Task: estimate the PBEsol result for CsCl-type NiMn.
Answer: net spin moment 2.14 μB per atom

Q: What does PBE+U give for orthorhombic InCr3O4Cl4 [No. 42]?
A: The net spin moment is 0.75 μB per atom.